First-principles data

| formula | space group | functional | remark | mass density [g/cm³] |
|---|---|---|---|---|
| Sr₂Ag₃Sn₄Ge | P-4m2 | r²SCAN | - | 6.74 |
| La₅Pt₂Si₂ | Cmce | r²SCAN | elastically unstable | 7.72 |
| Ba₂UO₂(PO₄)₂ | C2/m | r²SCAN | elastically unstable | 5.19 |
| C₁₀H₂₆Co₃N₄O₂₀P₄ | P-1 | r²SCAN+U+rVV10 | - | 2.36 |
| Ba₂CrTaS₆ | R-3m | r²SCAN | - | 5.03 |
| P₃BrCl₁₄ | I4/m | r²SCAN+rVV10 | - | 2.45 |
| perovskite NdNiO₃ | Pnma | r²SCAN+U | - | 7.48 |
| Fe2TiAl | Fm-3m | r²SCAN | - | 6.26 |
| Sr₂Zn₄In₃Al | P-4m2 | r²SCAN | - | 5.83 |
| BaSr7Cu3Co5O24 | Cm | r²SCAN+U | - | 5.88 |
| Sr₆La₂Al₅Ta₃O₂₄ | R-3m | r²SCAN | - | 6.69 |
| Li15Nb16O48 | R3 | r²SCAN | - | 4.62 |